Formula  Symmetry  System  Functional  Result
SnZnS<sub>2</sub>  Cm, monoclinic  2D form, 3-layer-thick film  r2SCAN+D3(BJ)  effective mass of electrons 0.33 mₑ
Rb<sub>3</sub>TaSe<sub>2</sub>Po<sub>2</sub>  Fmm2, orthorhombic  -  DFT (PBEsol)  lowest optical phonon frequency at Γ (imaginary shown as negative) 32.71 cm-1
Sn<sub>5</sub>Te<sub>7</sub>  P-3m1, trigonal  antimony substitutional on tin (site 3 of 3), Sb doping level: 20%  rVV10  electronic density of states near the Fermi level (within about 0.4 eV) 0.590 states/eV per atom
Ag<sub>9</sub>Zn<sub>2</sub>Al  P4/mmm, tetragonal  neutral vacant silver site (site 1 of 4), 24-atom cell, μ<sub>i</sub> = μ<sub>i</sub>(pure element)  SevenNet-0 (machine-learned potential)  formation energy 0.54 eV